Simulation summary

Crystal & Symmetry & Method & Lattice constant a [Å] & Lattice constant c [Å] & Density [g/cm³] & Mean distance to the nearest neighbour [Å] & Shortest distance from S to its first shell of neighbours [Å] & Longest distance from S to its first shell of neighbours [Å] \\
\hline
Hg$_{2}$Zn$_{3}$S$_{2}$Te$_{3}$ & R3m & r²SCAN & 4.259 & 52.46 & 6.312 & 2.531 & 2.313 & 2.602 \\